First-principles data

PBEsol + harmonic transition-state theory on rescaled r²SCAN geometries and vibrations run on CoAl (cobalt aluminide) (space group No. 221), B diffusing interstitially (remark: not checked against measurements; run without spin, though r2SCAN would give the crystal moments; most of the impurity would be trapped at vacancies, so a measured diffusivity would be lower) finished: log10 of the diffusivity in m²/s (100 °C) = -14.5, log10 of the diffusivity in m²/s (400 °C) = -10.9, log10 of the diffusivity in m²/s (800 °C) = -9.2, activation energy of diffusion (Arrhenius slope at 400 °C) = 0.60 eV, log10 of the diffusion prefactor D0 in m²/s (400 °C) = -6.3
PBEsol + harmonic transition-state theory on rescaled r²SCAN geometries and vibrations run on NbAl3 (niobium trialuminide) (space group No. 139), H diffusing interstitially, no tunneling, in the fastest direction, within the (001) plane (remark: not checked against measurements) finished: log10 of the diffusivity in m²/s (100 °C) = -13.4, log10 of the diffusivity in m²/s (400 °C) = -10.0, log10 of the diffusivity in m²/s (800 °C) = -8.5, activation energy of diffusion (Arrhenius slope at 400 °C) = 0.55 eV, log10 of the diffusion prefactor D0 in m²/s (400 °C) = -5.9